First-principles data

reduced-density amorphous InGaZnO4 (ρ = 5.24 g cm⁻³), 10 O atoms (those within 4 Å of the defect) at an O vacancy holding one H (charge +1; as H on metal; the missing O was bonded to 2 Ga and 1 Zn; nearest metals Ga at 1.7 Å, Zn at 1.8 Å, Ga at 2.8 Å, Zn at 3.4 Å and Ga at 3.7 Å) / DFT (r2SCAN) (remark: not checked against measurements; a learned potential made the glass; the structure isn't a minimum in HSE06; includes a lasting rearrangement of the glass; without the cell's charged background, about 0.2 eV higher per unit of positive charge) / mean O 1s binding energy shift in the initial-state approximation, relative to the same atoms without the defect 0.24 eV